DFT results

PdZn₃ (I4/mmm), (100) surface, 9.4 Å slab by HSE => work function φ 4.3 eV
AgSnCrSe3 (Cmcm), (110) surface, 10.8 Å film by vdW-DF2 => work function φ 5.2 eV